Computed values

We ran LDA on Pt2NiCu9 (P4/mmm) (-1% biaxial strain in the (110) plane) and found that its E_strained − E_unstrained is 2.142 meV atom⁻¹ and its average in-plane stress (σ_xx + σ_yy)/2 (tensile > 0) is -3.006 GPa.
When Ge5SiN8 (I-4) (+2% biaxial strain in the (001) plane, other dimensions held) is calculated with PET-OMAD-S (machine-learned potential), the E_strained − E_unstrained is 11.62 meV atom⁻¹ and the average in-plane stress (σ_xx + σ_yy)/2 (tensile > 0) is 8.162 GPa.
When TaNbMoSi6 (#3) (uniaxial [001] strain of -1%) is calculated with PET-MAD-S 1.6 (machine-learned potential), the E_strained − E_unstrained is 1.410 meV atom⁻¹ and the stress along the uniaxial loading direction (positive for tension) is -3.355 GPa.
We ran GFN1-xTB (tight binding) on white tin (Sn) ((110) plane strained biaxially by +0.5%) and found that its E_strained − E_unstrained is 0.582 meV atom⁻¹ and its average in-plane stress (σ_xx + σ_yy)/2 (tensile > 0) is 0.927 GPa.
When AsI3 (R-3) (+2% uniaxial strain along [1-100], other dimensions held) is calculated with rev-vdW-DF2, the E_strained − E_unstrained is 1.425 meV atom⁻¹ and the stress along the uniaxial loading direction (positive for tension) is 0.654 GPa.
We ran PET-OMAD-S (machine-learned potential) on YLuO3 (#156) ((0001) plane strained biaxially by +3.6%) and found that its E_strained − E_unstrained is 10.74 meV atom⁻¹ and its average in-plane stress (σ_xx + σ_yy)/2 (tensile > 0) is 6.035 GPa.
When Na3AsSe3 (P213) (-1.2% biaxial strain in the (001) plane) is calculated with PBEsol, the E_strained − E_unstrained is 1.213 meV atom⁻¹ and the average in-plane stress (σ_xx + σ_yy)/2 (tensile > 0) is -0.472 GPa.
We ran PET-OMat-S (machine-learned potential) on an ultrathin sheet of NbSnS4 (+0.75% in-plane uniaxial strain perpendicular to the shortest lattice vector) and found that its E_strained − E_unstrained is 0.455 meV atom⁻¹ and its σ_2D (uniaxial, tensile positive) is 0.494 N/m.
We ran r2SCAN on theta-CuGa2 (P4/mmm) (+1.5% biaxial strain in the (001) plane) (remark: doubtful) and found that its E_strained − E_unstrained is 2.122 meV atom⁻¹.
When Sr2VNbO6 (#123) ((001) in-plane biaxial strain of -2.25%, no out-of-plane cell relaxation) is calculated with PET-OMat-S (machine-learned potential), the E_strained − E_unstrained is 16.07 meV atom⁻¹ and the average in-plane stress (σ_xx + σ_yy)/2 (tensile > 0) is -9.211 GPa.
We ran PET-OMAD-S (machine-learned potential) on Nb6BiSb (#200) ((001) plane strained biaxially by -1%) and found that its E_strained − E_unstrained is 3.827 meV atom⁻¹ and its average in-plane stress (σ_xx + σ_yy)/2 (tensile > 0) is -3.355 GPa.
When zinc blende CuBr (uniaxial [111] strain of +2%) is calculated with PBEsol, the E_strained − E_unstrained is 0.909 meV atom⁻¹.
When wurtzite InN (P63mc) (+1% biaxial strain in the (0001) plane) is calculated with GFN1-xTB (tight binding), the E_strained − E_unstrained is 1.425 meV atom⁻¹ and the average in-plane stress (σ_xx + σ_yy)/2 (tensile > 0) is 1.294 GPa.
When Fe7Co (#10) ((100) plane strained biaxially by +0.8%) is calculated with MACE-MPA-0 (machine-learned potential), the E_strained − E_unstrained is 1.972 meV atom⁻¹ and the average in-plane stress (σ_xx + σ_yy)/2 (tensile > 0) is 3.314 GPa.
When zinc blende ZnS ((110) in-plane biaxial strain of +1.5%, no out-of-plane cell relaxation) is calculated with Stillinger-Weber (force field), the E_strained − E_unstrained is 4.303 meV atom⁻¹ and the average in-plane stress (σ_xx + σ_yy)/2 (tensile > 0) is 2.208 GPa.
When ordered Ge0.25Si0.75 (#10) (uniaxial [100] strain of +0.5%) is calculated with GFN1-xTB (tight binding), the E_strained − E_unstrained is 0.253 meV atom⁻¹ and the stress along the uniaxial loading direction (positive for tension) is 0.715 GPa.